Simulation summary

Os5PtB4 [P-6m2] by r2SCAN → formation enthalpy -0.16 eV/atom
Pb3Ce4Zr3O20 (010) [Pmm2] by r2SCAN → surface formation energy 0.94 J/m2
HfVO4 [Pca21] by r²SCAN+U (remark: the magnetic order is undecided) → magnetic moment 0.17 Bohr magnetons per atom
Mg3Te2Se [Imm2] by r²SCAN+rVV10 → bulk elastic modulus 42 GPa